Relaxed structures from a DFT study of O on As's site at the B core of the 30° Shockley partial in BAs (F-43m)

They can include metastable forms and reference structures, such as a clean host or a free molecule. Learned potentials proposed many of the starting structures, and made any amorphous part.

The defect in the dipole's cell (As287B288O, charge +1), relaxed in r2SCAN:
576
Lattice="18.0959 -16.6167 0.8433 17.1672 16.6167 -0.6945 0 0 13.5337" pbc="T T T"
As 10.552 7.954 -0.267
B 12.526 8.641 -0.168
B 24.286 8.564 -0.157
B 14.574 3.105 -0.057
As 14.524 5.178 -0.112
As 20.405 5.17 -0.08
B 16.481 5.865 -0.088
B 22.354 5.864 -0.115
As 16.462 7.937 -0.101
As 22.327 7.918 -0.129
B 18.419 8.622 -0.094
As 12.542 10.728 -0.147
As 18.424 10.693 -0.073
B 14.521 11.402 -0.084
B 20.377 11.376 -0.089
As 18.501 2.411 -0.021
B 20.434 3.104 -0.047
As 20.402 13.448 -0.037
As 14.569 13.477 -0.018
B 16.545 14.168 0.008
As 16.66 -0.353 0.087
B 12.797 0.331 0.077
B 18.589 0.34 0.066
B 22.655 -2.404 0.22
As 10.904 -0.39 0.153
B 10.938 -2.478 0.258
As 24.711 -5.848 0.377
B 9.053 -5.317 0.409
As 9.052 -3.293 0.402
As 26.684 -3.006 0.417
As 7.104 -5.984 0.528
B 26.682 -5.122 0.469
B 5.177 -2.484 0.615
As 5.226 -0.379 0.745
B 28.7 -2.354 0.769
B 3.344 0.348 0.828
As 34.773 -0.355 0.97
B 32.856 0.355 1.014
As 3.548 2.432 1.005
As 28.841 -0.265 1.148
B 5.552 3.11 1.082
As 5.597 5.19 1.155
B 29.125 3.181 1.272
As 29.181 5.221 1.27
B 7.581 5.857 1.319
B 9.566 8.668 1.389
As 9.646 2.363 1.499
As 27.173 2.576 1.452
As 11.562 5.171 1.495
As 25.286 7.836 1.528
As 13.514 7.948 1.54
As 21.416 2.408 1.64
B 11.605 3.091 1.564
B 23.328 3.112 1.574
As 17.466 5.172 1.613
As 23.334 5.163 1.569
B 25.369 5.676 1.65
B 13.526 5.868 1.559
B 19.415 5.861 1.604
As 19.394 7.928 1.593
B 15.48 8.632 1.585
B 21.343 8.613 1.565
As 15.492 10.707 1.609
As 21.342 10.675 1.582
B 17.456 11.392 1.628
As 8.094 -0.571 1.749
As 25.394 -0.271 1.746
B 21.524 0.345 1.725
As 15.57 2.411 1.661
B 17.514 3.102 1.659
As 17.497 13.466 1.688
B 19.456 14.158 1.68
As 15.796 -14.171 1.845
B 17.754 -13.473 1.839
As 13.745 -0.363 1.803
As 19.595 -0.353 1.759
B 9.903 0.309 1.81
B 15.675 0.34 1.77
As 17.806 -11.401 1.899
B 13.961 -10.687 1.939
B 19.767 -10.711 1.92
As 19.785 -8.635 1.946
B 15.879 -7.939 1.941
As 15.856 -5.874 1.931
B 17.802 -5.183 1.92
As 17.753 -3.114 1.872
B 13.837 -2.436 1.886
B 19.696 -2.421 1.868
As 13.935 -8.631 1.966
B 21.749 -7.946 1.99
As 21.741 -5.866 1.972
B 11.945 -5.217 1.99
B 23.704 -5.164 2.034
As 11.913 -3.148 1.951
As 23.669 -3.081 1.962
B 25.622 -2.338 2.018
As 25.696 -8.657 2.138
B 10.024 -7.996 2.076
As 10.016 -5.944 2.09
B 8.069 -2.579 2.083
As 27.676 -5.845 2.206
B 6.121 -5.271 2.223
B 27.143 0.639 2.16
As 6.131 -3.215 2.256
B 29.66 -5.178 2.375
As 29.697 -3.091 2.447
B 6.346 0.311 2.413
B 31.705 -2.433 2.524
As 2.384 -0.364 2.502
B 0.466 0.349 2.548
As 31.898 -0.348 2.691
B 30.021 0.364 2.768
As 6.555 2.382 2.767
O 26.021 5.042 2.802
As 30.083 2.463 2.912
B 26.169 3.587 3.002
B 28.473 6.005 2.991
B 8.576 3.027 3.093
As 8.578 5.139 3.056
As 10.552 7.956 3.116
B 10.553 5.856 3.15
B 22.332 5.869 3.247
As 22.317 7.926 3.244
B 12.526 8.644 3.216
B 24.265 8.604 3.175
As 12.54 10.732 3.236
As 12.616 2.401 3.305
As 24.329 2.505 3.257
B 14.569 3.102 3.329
B 20.442 3.102 3.333
As 14.52 5.176 3.271
As 20.392 5.17 3.296
B 16.478 5.865 3.294
As 16.461 7.937 3.28
B 18.418 8.624 3.287
As 18.426 10.695 3.308
B 14.518 11.404 3.302
B 20.381 11.38 3.29
As 20.416 13.453 3.342
B 18.61 0.34 3.444
B 24.363 0.402 3.383
As 18.506 2.411 3.362
As 14.561 13.48 3.371
B 16.537 14.168 3.396
As 18.704 -14.176 3.521
B 20.681 -13.478 3.547
As 16.677 -0.353 3.466
As 22.479 -0.321 3.455
B 12.738 0.33 3.482
B 14.853 -13.461 3.564
As 14.896 -11.395 3.617
As 20.737 -11.404 3.614
B 16.844 -10.702 3.604
As 16.851 -8.632 3.629
B 18.804 -7.942 3.634
As 18.789 -5.87 3.622
B 14.876 -5.191 3.624
B 20.744 -5.179 3.643
As 14.827 -3.122 3.579
As 20.698 -3.106 3.586
B 10.925 -2.464 3.644
B 16.763 -2.424 3.552
B 22.646 -2.393 3.608
As 10.807 -0.397 3.557
B 22.713 -10.722 3.677
As 11 -8.641 3.743
As 22.736 -8.637 3.698
B 12.975 -7.95 3.677
As 12.933 -5.887 3.669
B 24.709 -7.946 3.795
As 24.714 -5.847 3.76
B 9.027 -5.25 3.793
B 26.688 -5.126 3.849
As 9.015 -3.18 3.792
As 26.698 -3.015 3.793
As 7.092 -5.95 3.889
B 5.206 -2.487 3.992
B 27.202 0.674 3.973
B 28.718 -2.356 4.129
As 5.342 -0.398 4.101
B 3.415 0.338 4.182
As 34.748 -0.354 4.377
As 28.954 -0.264 4.405
B 32.826 0.355 4.425
As 3.561 2.426 4.38
B 5.559 3.103 4.454
As 5.601 5.187 4.533
As 27.166 2.664 4.639
B 29.131 3.199 4.629
As 29.14 5.229 4.703
B 7.584 5.855 4.7
As 25.247 7.961 4.848
B 9.566 8.668 4.773
As 9.62 2.353 4.889
B 11.593 3.082 4.949
As 11.556 5.166 4.88
B 13.524 5.864 4.942
As 13.513 7.945 4.922
B 21.337 8.615 4.946
As 25.525 -0.24 5.004
As 15.573 2.411 5.042
As 21.417 2.419 5.037
B 17.515 3.103 5.042
B 23.344 3.119 4.972
As 17.463 5.173 4.995
As 23.263 5.176 4.951
B 19.408 5.862 4.986
As 19.39 7.928 4.975
B 15.48 8.629 4.967
As 15.494 10.705 4.99
As 21.336 10.675 4.966
B 17.459 11.391 5.009
B 15.685 0.34 5.14
B 21.508 0.35 5.136
B 25.074 5.991 5.148
As 17.502 13.465 5.067
B 19.463 14.158 5.058
As 15.786 -14.171 5.238
B 17.748 -13.472 5.229
As 13.762 -0.362 5.167
As 19.585 -0.349 5.162
B 9.796 0.297 5.247
As 17.802 -11.4 5.287
B 13.939 -10.678 5.319
B 19.765 -10.708 5.306
As 19.785 -8.632 5.331
B 15.879 -7.938 5.327
As 15.856 -5.873 5.318
B 17.801 -5.182 5.305
As 11.917 -3.148 5.327
As 17.752 -3.112 5.258
As 23.685 -3.066 5.34
B 13.841 -2.435 5.264
B 19.695 -2.419 5.255
As 13.933 -8.626 5.361
B 21.75 -7.942 5.374
As 21.746 -5.86 5.355
B 11.95 -5.217 5.37
B 23.712 -5.155 5.414
B 25.65 -2.317 5.377
As 25.696 -8.658 5.52
B 10.034 -7.995 5.465
As 10.018 -5.94 5.451
B 8.043 -2.571 5.549
As 27.673 -5.845 5.59
B 6.112 -5.271 5.606
As 6.116 -3.219 5.654
B 29.654 -5.173 5.759
As 29.687 -3.083 5.836
B 31.687 -2.426 5.913
As 8.034 -0.565 5.912
As 2.415 -0.364 5.862
B 0.497 0.349 5.911
B 6.232 0.329 5.854
As 31.8 -0.336 6.101
B 29.847 0.394 6.187
As 6.529 2.393 6.162
As 30.023 2.47 6.306
As 8.573 5.141 6.442
B 28.173 5.928 6.417
B 8.566 3.032 6.481
B 26.258 3.121 6.491
As 26.254 5.188 6.539
B 10.552 5.855 6.534
As 10.553 7.954 6.498
As 22.305 7.935 6.632
B 12.527 8.642 6.596
B 24.245 8.628 6.586
As 12.543 10.728 6.615
B 24.505 0.388 6.734
As 12.626 2.403 6.685
As 18.5 2.411 6.748
As 24.338 2.445 6.65
B 14.574 3.106 6.71
B 20.435 3.106 6.723
As 14.523 5.179 6.655
As 20.374 5.173 6.687
B 16.478 5.866 6.679
B 22.303 5.881 6.67
As 16.461 7.938 6.665
B 18.417 8.623 6.672
As 18.423 10.694 6.694
B 14.522 11.402 6.68
B 20.376 11.378 6.676
As 20.401 13.449 6.729
As 14.569 13.477 6.746
As 22.553 -0.333 6.817
B 12.797 0.332 6.844
B 18.589 0.341 6.833
B 16.546 14.167 6.773
As 18.714 -14.177 6.899
B 20.688 -13.48 6.925
B 16.757 -2.423 6.936
As 10.905 -0.389 6.919
As 16.66 -0.353 6.854
B 14.821 -13.47 6.95
As 14.872 -11.401 7.007
As 20.74 -11.406 6.994
B 16.83 -10.705 6.984
As 16.847 -8.635 7.014
B 18.802 -7.944 7.018
As 18.79 -5.871 7.005
B 14.869 -5.189 7.01
B 20.746 -5.179 7.026
As 14.822 -3.12 6.964
As 20.702 -3.105 6.968
B 10.939 -2.476 7.024
B 22.656 -2.402 6.988
B 22.716 -10.726 7.058
As 11.006 -8.644 7.14
As 22.737 -8.639 7.08
B 12.949 -7.949 7.066
As 12.929 -5.888 7.057
As 24.712 -5.848 7.143
B 24.709 -7.948 7.177
B 9.052 -5.311 7.173
B 26.683 -5.123 7.233
As 9.053 -3.288 7.165
As 26.688 -3.007 7.182
As 7.09 -5.942 7.271
B 5.176 -2.482 7.379
B 28.708 -2.369 7.536
As 5.226 -0.378 7.511
B 3.343 0.348 7.594
As 34.773 -0.355 7.734
B 32.855 0.354 7.776
As 3.547 2.432 7.771
B 5.552 3.109 7.848
As 28.854 -0.292 7.913
As 5.597 5.189 7.922
B 29.111 3.186 8.049
As 29.141 5.232 8.086
B 7.581 5.856 8.085
As 27.18 2.516 8.23
B 25.23 5.925 8.249
As 25.239 7.963 8.24
B 9.566 8.665 8.155
As 9.646 2.363 8.266
B 11.605 3.091 8.331
As 11.562 5.172 8.262
As 23.309 5.19 8.326
B 13.527 5.869 8.326
As 13.514 7.949 8.307
B 21.337 8.62 8.34
As 15.57 2.412 8.429
As 21.427 2.42 8.414
B 17.514 3.103 8.428
B 23.353 3.126 8.351
As 17.461 5.174 8.383
B 19.407 5.865 8.381
As 19.39 7.931 8.363
B 15.481 8.632 8.352
As 15.492 10.707 8.375
As 21.339 10.68 8.351
B 17.457 11.392 8.396
B 19.457 14.157 8.448
As 8.094 -0.57 8.514
As 19.596 -0.349 8.527
As 25.393 -0.293 8.511
B 15.675 0.341 8.537
B 21.528 0.35 8.494
As 17.497 13.466 8.455
As 15.792 -14.172 8.611
B 17.751 -13.474 8.604
As 17.753 -3.113 8.639
B 19.697 -2.42 8.635
As 13.746 -0.362 8.571
B 9.903 0.309 8.576
As 17.8 -11.403 8.667
B 13.916 -10.695 8.717
B 19.763 -10.712 8.686
As 13.925 -8.635 8.743
As 19.783 -8.637 8.714
B 15.871 -7.943 8.71
As 15.854 -5.876 8.7
As 21.74 -5.869 8.738
B 17.8 -5.183 8.688
As 11.914 -3.145 8.718
As 23.666 -3.09 8.729
B 13.838 -2.433 8.653
B 21.747 -7.948 8.756
B 11.947 -5.212 8.76
B 23.701 -5.17 8.8
B 8.07 -2.578 8.849
B 25.619 -2.355 8.783
As 25.696 -8.659 8.904
B 10.023 -7.979 8.855
As 10.017 -5.932 8.858
B 27.167 0.564 8.923
As 27.677 -5.849 8.971
B 6.117 -5.265 8.993
As 6.13 -3.211 9.022
B 29.664 -5.189 9.14
As 29.706 -3.109 9.212
B 6.346 0.309 9.18
B 31.71 -2.438 9.29
As 2.384 -0.365 9.269
B 0.466 0.348 9.314
As 31.905 -0.353 9.455
B 30.029 0.35 9.531
As 6.554 2.381 9.534
As 30.083 2.453 9.68
As 8.578 5.138 9.823
B 28.168 5.923 9.798
B 8.576 3.026 9.86
B 26.206 3.278 9.887
As 26.211 5.279 9.917
B 10.553 5.855 9.918
As 10.552 7.955 9.884
As 24.322 2.455 10.041
As 14.521 5.177 10.04
B 22.338 5.872 10.032
As 16.462 7.938 10.05
As 22.32 7.931 10.016
B 12.526 8.642 9.984
B 24.264 8.622 9.965
As 12.541 10.728 10.006
As 12.616 2.401 10.072
As 18.509 2.412 10.13
B 14.569 3.103 10.096
B 20.445 3.106 10.105
As 20.398 5.174 10.067
B 16.478 5.866 10.065
B 18.42 8.624 10.059
As 18.427 10.695 10.078
B 14.519 11.402 10.07
B 20.383 11.38 10.063
As 14.564 13.477 10.139
As 20.417 13.452 10.111
As 16.678 -0.351 10.233
As 22.473 -0.337 10.223
B 12.738 0.331 10.249
B 18.611 0.342 10.212
B 24.358 0.367 10.151
B 16.539 14.167 10.164
As 18.704 -14.178 10.285
B 14.85 -13.464 10.33
B 20.68 -13.48 10.313
As 14.828 -3.121 10.346
B 16.762 -2.423 10.319
As 10.807 -0.396 10.324
As 14.886 -11.397 10.385
As 20.736 -11.406 10.379
B 16.835 -10.705 10.369
B 22.712 -10.724 10.443
As 16.848 -8.635 10.396
B 12.947 -7.95 10.446
B 18.801 -7.945 10.401
As 12.934 -5.889 10.438
As 18.787 -5.874 10.389
B 14.871 -5.189 10.392
B 20.741 -5.184 10.41
As 20.694 -3.112 10.353
B 10.925 -2.462 10.412
B 22.64 -2.406 10.374
As 11.008 -8.652 10.516
As 22.735 -8.639 10.465
As 24.713 -5.852 10.526
B 24.708 -7.95 10.561
B 9.027 -5.243 10.565
B 26.689 -5.134 10.615
As 9.014 -3.177 10.561
As 26.702 -3.028 10.561
As 7.09 -5.941 10.664
B 27.231 0.56 10.745
B 5.208 -2.494 10.766
B 28.736 -2.389 10.897
As 5.343 -0.402 10.871
B 3.415 0.336 10.949
As 34.75 -0.356 11.145
As 3.561 2.425 11.146
As 28.988 -0.317 11.171
B 32.829 0.352 11.192
B 5.559 3.102 11.221
As 5.6 5.186 11.3
B 29.136 3.191 11.395
As 29.155 5.234 11.449
As 27.218 2.502 11.456
B 7.583 5.855 11.467
B 9.565 8.667 11.541
As 11.556 5.166 11.647
As 25.245 7.944 11.642
As 9.62 2.353 11.656
B 11.592 3.082 11.717
B 23.35 3.125 11.738
As 23.322 5.188 11.715
B 13.523 5.864 11.711
B 25.252 5.904 11.652
As 13.513 7.945 11.691
As 19.397 7.927 11.747
B 15.481 8.629 11.736
B 21.347 8.61 11.724
As 21.34 10.67 11.739
As 25.524 -0.279 11.77
As 15.573 2.412 11.808
As 21.425 2.418 11.804
B 17.515 3.104 11.808
As 17.469 5.173 11.765
B 19.419 5.861 11.761
As 15.494 10.704 11.759
B 17.459 11.391 11.778
As 17.502 13.464 11.835
B 19.463 14.157 11.827
As 13.763 -0.362 11.934
As 19.586 -0.35 11.929
B 15.685 0.341 11.906
B 21.509 0.348 11.902
As 15.79 -14.174 12.001
B 17.75 -13.474 11.994
As 17.804 -11.402 12.05
As 17.751 -3.114 12.024
B 13.841 -2.434 12.031
B 19.693 -2.421 12.022
B 9.795 0.296 12.015
B 13.925 -10.694 12.092
B 19.765 -10.71 12.071
As 13.928 -8.634 12.122
As 19.784 -8.634 12.097
B 15.872 -7.942 12.092
B 21.749 -7.945 12.14
As 15.854 -5.876 12.084
As 21.743 -5.865 12.121
B 11.948 -5.214 12.136
B 17.799 -5.184 12.072
As 11.917 -3.147 12.094
As 23.68 -3.079 12.107
B 25.644 -2.341 12.146
B 10.024 -7.987 12.223
As 10.019 -5.94 12.221
B 23.708 -5.163 12.181
As 25.696 -8.659 12.288
B 8.043 -2.573 12.32
As 27.673 -5.847 12.36
B 6.121 -5.288 12.393
As 6.12 -3.23 12.431
B 29.656 -5.18 12.532
As 29.69 -3.093 12.61
As 2.415 -0.365 12.63
B 6.233 0.327 12.622
B 31.69 -2.43 12.682
As 8.034 -0.567 12.682
B 0.498 0.349 12.68
As 31.806 -0.339 12.871
As 6.529 2.393 12.929
B 29.857 0.387 12.955
As 30.041 2.466 13.064
B 8.566 3.032 13.248
B 26.277 3.101 13.231
As 8.573 5.14 13.209
B 28.179 5.908 13.164
As 26.259 5.166 13.296
B 10.551 5.855 13.302
As 24.345 2.438 13.412
B 24.507 0.383 13.497
As 12.626 2.402 13.452
As 22.554 -0.337 13.583
As 18.715 -14.177 13.665
B 14.834 -13.47 13.716
B 20.689 -13.481 13.691
As 14.822 -3.121 13.73
As 20.702 -3.107 13.734
B 16.757 -2.424 13.703
As 14.892 -11.4 13.759
As 20.741 -11.406 13.76
B 16.841 -10.705 13.752
B 22.716 -10.726 13.825
As 16.85 -8.635 13.777
As 22.737 -8.639 13.847
B 12.946 -7.953 13.826
B 18.804 -7.944 13.784
As 12.928 -5.891 13.821
As 18.79 -5.871 13.771
B 14.867 -5.19 13.775
B 20.745 -5.18 13.793
As 11.005 -8.657 13.893
B 24.708 -7.948 13.945
